DFT results

Calculations on a free-standing 2D crystal of UNI with N12 (remark: doubtful) yield an electronic density of states near the Fermi level (within about 0.4 eV) of 1.339 states/eV per atom and an electron spin polarization in an energy window around EF of 98.98 %.
Calculations on a V(I)^0 center in MnTlSbI6 in P312 (27-atom cell) with PBEsol (remark: doubtful: the moment doesn't fit the electron count, so bands are partly filled on this k-mesh) yield a net spin magnetization integrated over the cell of 15 Bohr magnetons and a largest local magnetic moment (spin contribution) of 4.448 Bohr magnetons.
With TASK, we obtain for the (0001) surface of In3Rh2 in P-3m1 (16.4 Å film) a work function Φ of 4.21 eV.
Calculations on a Te(Nb) center in ilmenite-type lithium niobate in R-3 (1 in 8) with PBEsol yield a net spin magnetization integrated over the cell of 1 Bohr magnetons and a largest local magnetic moment (spin contribution) of 0.136 Bohr magnetons.
Calculations on a Zn(Ni) center (site 3 of 3) in Ni5Mn2Ge in Pbam (1 in 20) with r²SCAN yield a ΔE_sub of 0.24 eV.
With PBEsol, we obtain for a neutral Te vacancy (next to 3 Hg and 1 Zn) in HgZn2STe2 in P3m1 (24-atom cell, from the pure elements) a formation enthalpy of 0.92 eV.
Calculations on the (001) surface of Ga4Ag2Sc3 in C2/m (21.8 Å film) with r2SCAN+rVV10 yield an electronic density of states near the Fermi level (within about 0.2 eV) of 0.484 states/eV per atom.
With r2SCAN+D3(BJ), we obtain for ThNAt in P4/nmm a unit-cell parameter a of 4.134 Å, a cell parameter along the c axis of 9.668 Å, a crystallographic density Dx of 9.167 g/cc, a mean distance to the closest neighbouring atom of 2.768 Å and an average interlayer spacing of 9.668 Å.
With PBEsol, we obtain for the (10-11) surface of Cd2Th in P6/mmm (13.3 Å film) a work function Φ of 3.70 eV.
With r2SCAN+rVV10, we obtain for the (110) surface of ZnIrMnTi in F-43m (6.3 Å film) (remark: doubtful) an E_surf of 2.15 J m⁻².
Calculations on the (010) surface of HNiOCl in R3m (9.7 Å film) with TASK yield a total magnetic moment per atom of 0.50 μ_B/atom.
Calculations on a sheet of 2H-MoSSe in P63mc (1 layer) with LDA (remark: doubtful) yield a VBM depth below vacuum of 6.26 eV.
Calculations on a Cr(V) center in CuPd2V in Fmmm (1 in 8) with BEEF-vdW (remark: doubtful: it includes the strain energy of another functional's geometry) yield a ΔE_sub of 0.36 eV.
With HSE06, we obtain for an Y(W) center in triclinic copper tungstate (1 in 4) (remark: not the ground state) a ΔE_sub of 3.29 eV.
Calculations on an Ir(Pt) center (next to 8 Cu and 4 Mo) in Cu3Pt2Mo3 in P-4m2 (1 in 8) with r²SCAN yield a ΔE_sub of 0.43 eV.
With HSE06, we obtain for Br substituting for P in chalcopyrite ZnGeP2 in I-42d (1 in 16) a calculated HOMO-LUMO energy gap ΔEHL of 0.706 eV.
With PBEsol, we obtain for the (100) surface of Cu4Ag in P4/nmm (10.8 Å film) a mean distance to the closest neighbouring atom of 2.486 Å, a geometric slab thickness excluding atomic radii of 9.771 Å and a minimum interatomic distance of 2.402 Å.
Calculations on the (010) surface of AlInBSb3 in Cm (4.2 Å film) with LDA yield a VBM depth below vacuum of 5.12 eV.
Calculations on the (110) surface of Pd2ZrSr in P4/mmm (9.6 Å film) with mBEEF (remark: doubtful: it includes the strain energy of another functional's geometry) yield an E_surf of 0.78 J m⁻².
Calculations on a free-standing 2D crystal of Sn3Ge2S2Se8 in Cm (1 layer) with rVV10 yield a formation energy from the elements of -0.13 eV atom⁻¹.
Calculations on a neutral Li interstitial in Cd2HgZn3S6 in P3m1 (36-atom cell) with BEEF-vdW yield a calculated max. energy gap near EF of 1.081 eV and a calculated HOMO-LUMO energy gap ΔEHL of 0.000 eV.
With r2SCAN+SOC, we obtain for the (001) surface of ScPdGa in Pnma (15.0 Å film) a work function Φ of 4.49 eV.
Calculations on Al2NbTa3Mo2C6 in Pm with PBEsol yield an electronic density of states near the Fermi level (within about 0.4 eV) of 0.365 states/eV per atom and an energy of mixing ΔE_mix (reference states: MoNb2AlC3 and MoTa2AlC3, both in space group R3m) of -4.903 meV per atom.
Calculations on the (100) surface of AlInSb2 in P-4m2 (20.2 Å film) with SOGGA yield a CBM depth below vacuum of 3.98 eV.
Calculations on a Mg(Zn) center in ZnCo4Sc in F-43m (1 in 4) with HSE06 yield an electronic density of states near the Fermi level (within about 0.4 eV) of 0.384 states/eV per atom, an electron spin polarization in an energy window around EF of -3.18 %, a net spin magnetization integrated over the cell of 27.85 Bohr magnetons and a largest local magnetic moment (spin contribution) of 2.084 Bohr magnetons.
Calculations on the (110) surface of Sc5As4Se in I4/m (12.1 Å film) with PBEsol yield an E_surf of 1.26 J m⁻².
With mBEEF, we obtain for a neutral Ru vacancy in Mo2RuAl5 in P4/mmm (32-atom cell) an electronic density of states near the Fermi level (within about 0.4 eV) of 0.604 states/eV per atom.
With r²SCAN, we obtain for the (010) surface of silver permanganate in P21/c (4.2 Å film) a CBM depth below vacuum of 5.51 eV.
Calculations on the (001) surface of AgBa4Ge in C2/c (6.2 Å film) with PBEsol yield a calculated band gap Eg of 0.00 eV.
Calculations on Zn substituting for Ni (site 3 of 3) in ScNi7 in P-6m2 (1 in 21) with SOGGA yield an electronic density of states near the Fermi level (within about 0.4 eV) of 1.325 states/eV per atom, an electron spin polarization in an energy window around EF of -30.59 %, a net spin magnetization integrated over the cell of 5.315 Bohr magnetons and a largest local magnetic moment (spin contribution) of 0.403 Bohr magnetons.
With PBEsol, we obtain for a Li(Pd) center (site 2 of 3) in Ga3CuPd4Y2 in C222 (1 in 12) (remark: doubtful: it relaxed to a cell whose proportions differ from the given one's by over 8%) a ΔE_sub of 1.01 eV.
Calculations on the (110) surface of V2Pd3 in I4/mmm (5.7 Å film) with HISS yield an electronic density of states near the Fermi level (within about 0.2 eV) of 0.610 states/eV per atom.